tetragonal Au1 Ga1 (space group I4/mcm, #140); DFT (r2SCAN); Au-5d N(E$_F$) per eV per Au atom 0.043; Ga-4s N(E$_F$) per eV per Ga atom 0.033; Ga-4p N(E$_F$) per eV per Ga atom 0.26